r2SCAN gives As2NaNbO7 (No. 1) a number of 4d electrons per niobium atom in filled states of 2.6, a band center ε_4d − E_VBM of occupied Nb states of -3.52 eV, a number of 4s electrons per arsenic atom in filled states of 0.9, a band center ε_4s − E_VBM of occupied As states of -7.24 eV, a number of 4p electrons per arsenic atom in filled states of 1.4 and a band center ε_4p − E_VBM of occupied As states of -4.30 eV. r²SCAN+rVV10 predicts that Br2PoPt (No. 11) has a number of 5d electrons per platinum atom in filled states of 8.8, a band center ε_5d − E_VBM of occupied Pt states of -3.04 eV, a number of 6p electrons per polonium atom in filled states of 3.4, a band center ε_6p − E_VBM of occupied Po states of -3.89 eV, a number of 4p electrons per bromine atom in filled states of 5.4 and a band center ε_4p − E_VBM of occupied Br states of -2.73 eV. r2SCAN gives K3La2PrO6 (C2/m) a number of 3p electrons per potassium atom in filled states of 6.0, a band center ε_3p − E_VBM of occupied K states of -12.29 eV, a number of 5d electrons per lanthanum atom in filled states of 1.2, a band center ε_5d − E_VBM of occupied La states of -1.34 eV, a number of 4f electrons per lanthanum atom in filled states of 0.2 and a band center ε_4f − E_VBM of occupied La states of -0.49 eV. r2SCAN predicts that Ga5IrSc (No. 123) has a number of 3d electrons per scandium atom in filled states of 2.1, a mean energy of the filled scandium 3d states measured from the Fermi level of -2.48 eV, a number of 5d electrons per iridium atom in filled states of 8.1, a mean energy of the filled iridium 5d states measured from the Fermi level of -3.52 eV, a number of 4s electrons per gallium atom in filled states of 1.1 and a mean energy of the filled gallium 4s states measured from the Fermi level of -6.94 eV. r2SCAN gives MnSbS2 (R-3m) a number of 3p electrons per sulfur atom in filled states of 4.7 and a mean energy of the filled sulfur 3p states measured from the Fermi level of -3.76 eV. r²SCAN+rVV10 gives STeY (No. 71) a number of 4d electrons per yttrium atom in filled states of 1.8, a number of 5s electrons per tellurium atom in filled states of 1.8, a mean energy of the filled tellurium 5s states measured from the Fermi level of -11.20 eV, a number of 5p electrons per tellurium atom in filled states of 4.3, a mean energy of the filled tellurium 5p states measured from the Fermi level of -2.72 eV and a number of 3p electrons per sulfur atom in filled states of 4.8. r2SCAN gives F11LaPb2 (No. 72) a number of 6s electrons per lead atom in filled states of 0.8, a band center ε_6s − E_VBM of occupied Pb states of -6.25 eV, a number of 6p electrons per lead atom in filled states of 0.6, a band center ε_6p − E_VBM of occupied Pb states of -3.05 eV, a number of 5d electrons per lanthanum atom in filled states of 0.8 and a band center ε_5d − E_VBM of occupied La states of -2.14 eV. r2SCAN gives InIrLa2 (No. 63) a number of 5d electrons per lanthanum atom in filled states of 2.1, a mean energy of the filled lanthanum 5d states measured from the Fermi level of -2.18 eV, a number of 4f electrons per lanthanum atom in filled states of 0.2, a mean energy of the filled lanthanum 4f states measured from the Fermi level of -1.99 eV, a number of 5d electrons per iridium atom in filled states of 8.0 and a mean energy of the filled iridium 5d states measured from the Fermi level of -2.66 eV. r2SCAN gives AlBiGa2S6 (No. 15) a number of 3p electrons per aluminum atom in filled states of 1.6, a number of 3p electrons per sulfur atom in filled states of 4.7 and a band center ε_3p − E_VBM of occupied S states of -2.35 eV. r2SCAN gives Y4Nb2In3C3 (C2/c) a number of 4d electrons per yttrium atom in filled states of 2.0, a number of 4d electrons per niobium atom in filled states of 3.9, a mean energy of the filled niobium 4d states measured from the Fermi level of -2.55 eV, a number of 5s electrons per indium atom in filled states of 1.2, a mean energy of the filled indium 5s states measured from the Fermi level of -5.33 eV and a number of 5p electrons per indium atom in filled states of 2.2. r2SCAN predicts that CuLa2PdSi2 (No. 187) has a number of 3d electrons per copper atom in filled states of 9.7, a mean energy of the filled copper 3d states measured from the Fermi level of -3.11 eV, a number of 3p electrons per silicon atom in filled states of 3.2 and a mean energy of the filled silicon 3p states measured from the Fermi level of -2.05 eV. r2SCAN gives Al5GaTi6 (No. 10) a number of 3d electrons per titanium atom in filled states of 3.0, a mean energy of the filled titanium 3d states measured from the Fermi level of -1.48 eV, a number of 4s electrons per gallium atom in filled states of 1.1, a mean energy of the filled gallium 4s states measured from the Fermi level of -7.00 eV, a number of 4p electrons per gallium atom in filled states of 2.5 and a mean energy of the filled gallium 4p states measured from the Fermi level of -3.14 eV. r²SCAN+U gives MnO6P2 (No. 15) a number of 3d electrons per manganese atom in filled states of 5.1, a band center ε_3d − E_VBM of occupied Mn states of -1.83 eV, a number of 3p electrons per phosphorus atom in filled states of 1.1, a band center ε_3p − E_VBM of occupied P states of -7.01 eV, a number of 2p electrons per oxygen atom in filled states of 5.0 and a band center ε_2p − E_VBM of occupied O states of -4.39 eV. r²SCAN+rVV10 gives Ag2Cl9K3Sn (No. 164) a number of 5p electrons per tin atom in filled states of 1.8, a number of 3p electrons per chlorine atom in filled states of 5.6 and a mean energy of the filled chlorine 3p states measured from the Fermi level of -3.24 eV. r2SCAN predicts that AgCr2KO7 (No. 62) has a number of 3p electrons per potassium atom in filled states of 6.0, a band center ε_3p − E_VBM of occupied K states of -11.69 eV, a number of 4d electrons per silver atom in filled states of 9.7, a band center ε_4d − E_VBM of occupied Ag states of -1.88 eV, a number of 3d electrons per chromium atom in filled states of 3.9 and a band center ε_3d − E_VBM of occupied Cr states of -4.69 eV. r2SCAN gives Zr2Fe3Al (R-3m) a number of 4d electrons per zirconium atom in filled states of 3.2, a mean energy of the filled zirconium 4d states measured from the Fermi level of -1.90 eV, a number of 3d electrons per iron atom in filled states of 6.7, a mean energy of the filled iron 3d states measured from the Fermi level of -2.38 eV, a number of 3p electrons per aluminum atom in filled states of 2.6 and a mean energy of the filled aluminum 3p states measured from the Fermi level of -2.90 eV. r²SCAN+rVV10 gives CuHO6P2 (No. 15) a number of 3d electrons per copper atom in filled states of 9.7, a band center ε_3d − E_VBM of occupied Cu states of -0.94 eV, a number of 1s electrons per hydrogen atom in filled states of 0.3, a band center ε_1s − E_VBM of occupied H states of -10.68 eV, a number of 3p electrons per phosphorus atom in filled states of 1.0 and a band center ε_3p − E_VBM of occupied P states of -8.32 eV. r2SCAN gives FeGeNU (No. 129) a number of 6d electrons per uranium atom in filled states of 2.1, a mean energy of the filled uranium 6d states measured from the Fermi level of -4.09 eV, a number of 5f electrons per uranium atom in filled states of 2.8, a mean energy of the filled uranium 5f states measured from the Fermi level of -1.40 eV, a number of 3d electrons per iron atom in filled states of 6.7 and a mean energy of the filled iron 3d states measured from the Fermi level of -2.75 eV. r2SCAN gives MoNa2O12Te4 (No. 15) a number of 4d electrons per molybdenum atom in filled states of 3.4, a band center ε_4d − E_VBM of occupied Mo states of -4.48 eV, a number of 5s electrons per tellurium atom in filled states of 1.4, a band center ε_5s − E_VBM of occupied Te states of -8.09 eV, a number of 5p electrons per tellurium atom in filled states of 1.9 and a band center ε_5p − E_VBM of occupied Te states of -4.30 eV. r2SCAN gives HfTi2Ni2Pd2As4 (Pm) a number of 5d electrons per hafnium atom in filled states of 3.1, a mean energy of the filled hafnium 5d states measured from the Fermi level of -3.33 eV, a number of 3d electrons per titanium atom in filled states of 2.9, a mean energy of the filled titanium 3d states measured from the Fermi level of -2.25 eV, a number of 3d electrons per nickel atom in filled states of 8.9 and a mean energy of the filled nickel 3d states measured from the Fermi level of -2.22 eV. r2SCAN gives K2Li3F5 (Amm2) a number of 3p electrons per potassium atom in filled states of 6.0, a band center ε_3p − E_VBM of occupied K states of -9.58 eV, a number of 2p electrons per fluorine atom in filled states of 5.8 and a band center ε_2p − E_VBM of occupied F states of -0.83 eV. r2SCAN gives Ga2YZn3 (No. 71) a number of 4p electrons per gallium atom in filled states of 3.1 and a mean energy of the filled gallium 4p states measured from the Fermi level of -3.27 eV. r2SCAN gives In3RuSn2Y3 (No. 189) a number of 5p electrons per indium atom in filled states of 2.1, a mean energy of the filled indium 5p states measured from the Fermi level of -3.06 eV, a number of 5s electrons per tin atom in filled states of 1.3, a mean energy of the filled tin 5s states measured from the Fermi level of -7.84 eV, a number of 5p electrons per tin atom in filled states of 3.1 and a mean energy of the filled tin 5p states measured from the Fermi level of -2.58 eV. r2SCAN gives AuMoTa2 (No. 123) a number of 5d electrons per tantalum atom in filled states of 3.9, a mean energy of the filled tantalum 5d states measured from the Fermi level of -2.56 eV, a number of 4d electrons per molybdenum atom in filled states of 5.4, a mean energy of the filled molybdenum 4d states measured from the Fermi level of -2.48 eV, a number of 5d electrons per gold atom in filled states of 9.4 and a mean energy of the filled gold 5d states measured from the Fermi level of -5.58 eV.